According to hybrid DFT (HSE06), B9C3N8 [C2/m, #12] has a calculated Eg^dir of 1.53 eV.